Calculated properties

We ran BSE on r2SCAN on (BF3)(PF3) (P1) and found that its linear dichroism of the P K edge is 1.88 Mb and its depth of the P K edge's first peak under the conduction band by the Bethe-Salpeter equation is 7.0 eV.